- dried a-SiO₂ with strained, exposed Si atoms and 1.4 free OH groups per nm², Xe atom (in FXe; bonded to F, and to O of the surface) of reacted XeF2 (split into FXe (on O) and F (on Si)), surface coverage 0.69 nm⁻²: r²SCAN ΔSCF on r²SCAN+rVV10 geometries (remark: not checked against measurements; one small patch, and a learned potential made the glass; the surface is metastable, as it has a lower form; other products may be lower) ΔBE_initial(Xe 3d5/2) vs. Xe bonded to 2 F in XeF₂(g) -0.01 eV